α-cristobalite SiO2(101) surface with 4.9 single silanol groups per nm², band of the O-H stretch of OH bonded to Ga (one mode per cell) at the reacting site after the step Ga-O-H* + HfCl4 → Ga-O-HfCl3* + HCl (earlier: GaMe3 binds at O-H and loses Me as CH4, then H2O replaces the grafted group's Me with OH, releasing CH4 (twice)), 1.6 nm² cell by rev-vdW-DF2 (remark: the product may have lower forms) → average length of the bonds undergoing the stretching vibration 0.971 Å